First-principles data

Q: What does MS2 give for InAlPSb (P3m1)?
A: The hole mass (harmonic mean over directions) is 0.229 m_e.

Q: What does WC give for PtHg2 (P4/mmm) (-3% uniaxial strain parallel to [110])?
A: The density of states within about 0.2 eV of the Fermi level is 0.341 states/eV per atom.